First-principles data

Compound	Symmetry	Method	Result
Ti4FeNi	P4/mmm	EAM (force field)	elastic stiffness constant C44 84.31 GPa; Voigt-Reuss-Hill Poisson ratio ν_VRH 0.363; polycrystalline longitudinal sound velocity 5.543 km/s; shear sound speed (polycrystalline) 2.569 km/s; Debye temperature from elastic wave velocities 347.5 K
Al3NPAs	P3m1	PET-OMAD-S (machine-learned potential)	elastic stiffness constant C44 36.92 GPa; Voigt-Reuss-Hill Poisson ratio ν_VRH 0.321; empirical Vickers hardness estimate 5.604 GPa; polycrystalline longitudinal sound velocity 6.656 km/s; shear sound speed (polycrystalline) 3.420 km/s; Debye temperature from elastic wave velocities 439.1 K
tetragonal zircon BiVO4	I41/amd	PET-OMAD-S (machine-learned potential)	elastic stiffness constant C44 32.92 GPa; Voigt-Reuss-Hill Poisson ratio ν_VRH 0.363; polycrystalline longitudinal sound velocity 5.095 km/s; shear sound speed (polycrystalline) 2.360 km/s; Debye temperature from elastic wave velocities 326.8 K
ordered Sn0.5Ge2.5Pb2	R3m	PET-MAD-S 1.6 (machine-learned potential)	elastic stiffness constant C44 16.80 GPa; Voigt-Reuss-Hill Poisson ratio ν_VRH 0.320; polycrystalline longitudinal sound velocity 3.221 km/s; shear sound speed (polycrystalline) 1.656 km/s; Debye temperature from elastic wave velocities 174.6 K
HfTi4NbN6	P4/mmm	PET-OMAD-S (machine-learned potential)	elastic stiffness constant C44 105.3 GPa; Voigt-Reuss-Hill Poisson ratio ν_VRH 0.259; polycrystalline longitudinal sound velocity 7.683 km/s; shear sound speed (polycrystalline) 4.381 km/s; Debye temperature from elastic wave velocities 674.5 K
LiSr2NS	P4/mmm	PET-OMat-S (machine-learned potential)	elastic stiffness constant C44 24.24 GPa; Voigt-Reuss-Hill Poisson ratio ν_VRH 0.214; polycrystalline longitudinal sound velocity 5.386 km/s; shear sound speed (polycrystalline) 3.248 km/s; Debye temperature from elastic wave velocities 387.4 K
TiCu2Ge	P4/mmm	SevenNet-l3i5 (machine-learned potential)	elastic stiffness constant C44 53.38 GPa; Voigt-Reuss-Hill Poisson ratio ν_VRH 0.347; polycrystalline longitudinal sound velocity 4.985 km/s; shear sound speed (polycrystalline) 2.415 km/s; Debye temperature from elastic wave velocities 335.9 K
ordered Hg0.2Zn0.8S0.8Te0.2	R3m	Stillinger-Weber (force field)	elastic stiffness constant C44 25.02 GPa; Voigt-Reuss-Hill Poisson ratio ν_VRH 0.348; polycrystalline longitudinal sound velocity 5.223 km/s; shear sound speed (polycrystalline) 2.521 km/s; Debye temperature from elastic wave velocities 298.0 K
NiCuPb2	P-3m1	PET-OMat-S (machine-learned potential)	elastic stiffness constant C44 37.24 GPa; Voigt-Reuss-Hill Poisson ratio ν_VRH 0.342; polycrystalline longitudinal sound velocity 3.153 km/s; shear sound speed (polycrystalline) 1.544 km/s; Debye temperature from elastic wave velocities 189.9 K
HfPtO4	I41md	SevenNet-l3i5+D3(BJ) (machine-learned potential)	elastic stiffness constant C44 70.67 GPa; Voigt-Reuss-Hill Poisson ratio ν_VRH 0.369; polycrystalline longitudinal sound velocity 5.572 km/s; shear sound speed (polycrystalline) 2.539 km/s; Debye temperature from elastic wave velocities 372.5 K
MgCd2S3	P-3m1	PET-OMAD-S (machine-learned potential)	elastic stiffness constant C44 40.93 GPa; Voigt-Reuss-Hill Poisson ratio ν_VRH 0.282; polycrystalline longitudinal sound velocity 5.090 km/s; shear sound speed (polycrystalline) 2.804 km/s; Debye temperature from elastic wave velocities 348.8 K
RbK2I3	P-3m1	PET-OMat-S (machine-learned potential)	elastic stiffness constant C44 7.48 GPa; Voigt-Reuss-Hill Poisson ratio ν_VRH 0.276; polycrystalline longitudinal sound velocity 2.319 km/s; shear sound speed (polycrystalline) 1.289 km/s; Debye temperature from elastic wave velocities 117.3 K
IrSi2	I4/mcm	PET-OMat-S (machine-learned potential)	elastic stiffness constant C44 35.56 GPa; Voigt-Reuss-Hill Poisson ratio ν_VRH 0.336; polycrystalline longitudinal sound velocity 5.578 km/s; shear sound speed (polycrystalline) 2.769 km/s; Debye temperature from elastic wave velocities 379.4 K
GaAlPN	P3m1	PET-OMat-S (machine-learned potential)	elastic stiffness constant C44 42.76 GPa; Voigt-Reuss-Hill Poisson ratio ν_VRH 0.273; empirical Vickers hardness estimate 7.960 GPa; polycrystalline longitudinal sound velocity 6.763 km/s; shear sound speed (polycrystalline) 3.778 km/s; Debye temperature from elastic wave velocities 497.7 K
Ti2W7	P-3m1	EAM (force field)	elastic stiffness constant C44 114.8 GPa; Voigt-Reuss-Hill Poisson ratio ν_VRH 0.278; polycrystalline longitudinal sound velocity 5.071 km/s; shear sound speed (polycrystalline) 2.813 km/s; Debye temperature from elastic wave velocities 368.0 K
In3GaAlN5	R3m	PET-OMAD-S (machine-learned potential)	elastic stiffness constant C44 51.72 GPa; Voigt-Reuss-Hill Poisson ratio ν_VRH 0.313; empirical Vickers hardness estimate 9.612 GPa; polycrystalline longitudinal sound velocity 6.127 km/s; shear sound speed (polycrystalline) 3.199 km/s; Debye temperature from elastic wave velocities 445.9 K
AgCuZnPbTe4	I-4	PET-MAD-S 1.6 (machine-learned potential)	elastic stiffness constant C44 20.58 GPa; Voigt-Reuss-Hill Poisson ratio ν_VRH 0.353; polycrystalline longitudinal sound velocity 3.127 km/s; shear sound speed (polycrystalline) 1.490 km/s; Debye temperature from elastic wave velocities 158.1 K
Au3VSe4	P-43m	GGA-PBEsol	elastic stiffness constant C44 12.92 GPa; Voigt-Reuss-Hill Poisson ratio ν_VRH 0.311; polycrystalline longitudinal sound velocity 2.735 km/s; shear sound speed (polycrystalline) 1.433 km/s; Debye temperature from elastic wave velocities 160.6 K
RhCu4Al3	P3m1	MACE-MPA-0 (machine-learned potential)	elastic stiffness constant C44 42.21 GPa; Voigt-Reuss-Hill Poisson ratio ν_VRH 0.332; polycrystalline longitudinal sound velocity 5.193 km/s; shear sound speed (polycrystalline) 2.602 km/s; Debye temperature from elastic wave velocities 364.5 K
LiTiPtTl	F-43m	GGA-PBEsol	elastic stiffness constant C44 77.68 GPa; Voigt-Reuss-Hill Poisson ratio ν_VRH 0.338; polycrystalline longitudinal sound velocity 4.070 km/s; shear sound speed (polycrystalline) 2.015 km/s; Debye temperature from elastic wave velocities 267.2 K
BiScO2S	P4mm	SevenNet-l3i5 (machine-learned potential)	elastic stiffness constant C44 6.57 GPa; Voigt-Reuss-Hill Poisson ratio ν_VRH 0.393
HfTeH2	I4mm	PET-OMat-S (machine-learned potential)	elastic stiffness constant C44 53.67 GPa; Voigt-Reuss-Hill Poisson ratio ν_VRH 0.208; polycrystalline longitudinal sound velocity 4.288 km/s; shear sound speed (polycrystalline) 2.603 km/s; Debye temperature from elastic wave velocities 347.4 K
Cd3HgS2Se2	R3m	GGA-PBEsol	elastic stiffness constant C44 13.67 GPa; Voigt-Reuss-Hill Poisson ratio ν_VRH 0.370; polycrystalline longitudinal sound velocity 3.602 km/s; shear sound speed (polycrystalline) 1.635 km/s; Debye temperature from elastic wave velocities 183.9 K
Bi3O4Br	P4/mmm	SevenNet-0 (machine-learned potential)	elastic stiffness constant C44 8.21 GPa; Voigt-Reuss-Hill Poisson ratio ν_VRH 0.328; polycrystalline longitudinal sound velocity 3.047 km/s; shear sound speed (polycrystalline) 1.541 km/s; Debye temperature from elastic wave velocities 193.4 K
Rh2Ga2Ge	P-3m1	SevenNet-0 (machine-learned potential)	elastic stiffness constant C44 18.66 GPa; Voigt-Reuss-Hill Poisson ratio ν_VRH 0.450; polycrystalline longitudinal sound velocity 4.481 km/s; shear sound speed (polycrystalline) 1.346 km/s; Debye temperature from elastic wave velocities 180.9 K
ordered Cd0.2Zn0.8S0.8Te0.2	R3m	Stillinger-Weber (force field)	elastic stiffness constant C44 28.91 GPa; Voigt-Reuss-Hill Poisson ratio ν_VRH 0.328; polycrystalline longitudinal sound velocity 5.637 km/s; shear sound speed (polycrystalline) 2.851 km/s; Debye temperature from elastic wave velocities 336.4 K
Hf3CO2	I4/mmm	SevenNet-l3i5 (machine-learned potential)	elastic stiffness constant C44 71.12 GPa; Voigt-Reuss-Hill Poisson ratio ν_VRH 0.354; polycrystalline longitudinal sound velocity 5.475 km/s; shear sound speed (polycrystalline) 2.601 km/s; Debye temperature from elastic wave velocities 373.3 K
NaTlAu2Te2	P-3m1	PET-OMAD-S (machine-learned potential)	elastic stiffness constant C44 9.60 GPa; Voigt-Reuss-Hill Poisson ratio ν_VRH 0.326; polycrystalline longitudinal sound velocity 2.510 km/s; shear sound speed (polycrystalline) 1.274 km/s; Debye temperature from elastic wave velocities 141.1 K
KBC	P-6m2	GGA-PBEsol	elastic stiffness constant C44 47.93 GPa; Voigt-Reuss-Hill Poisson ratio ν_VRH 0.188; polycrystalline longitudinal sound velocity 9.240 km/s; shear sound speed (polycrystalline) 5.727 km/s; Debye temperature from elastic wave velocities 836.0 K
CdB2SiO6	R-3	MACE-MPA-0 (machine-learned potential)	elastic stiffness constant C44 46.03 GPa; Voigt-Reuss-Hill Poisson ratio ν_VRH 0.288; polycrystalline longitudinal sound velocity 7.655 km/s; shear sound speed (polycrystalline) 4.176 km/s; Debye temperature from elastic wave velocities 656.0 K
TiSi5C6	P3m1	PET-OMat-S (machine-learned potential)	elastic stiffness constant C44 80.89 GPa; Voigt-Reuss-Hill Poisson ratio ν_VRH 0.235; polycrystalline longitudinal sound velocity 10.49 km/s; shear sound speed (polycrystalline) 6.170 km/s; Debye temperature from elastic wave velocities 916.7 K
BaMg4GeSi2	P4/mmm	PET-OMat-S (machine-learned potential)	elastic stiffness constant C44 40.56 GPa; Voigt-Reuss-Hill Poisson ratio ν_VRH 0.195; polycrystalline longitudinal sound velocity 5.515 km/s; shear sound speed (polycrystalline) 3.394 km/s; Debye temperature from elastic wave velocities 390.1 K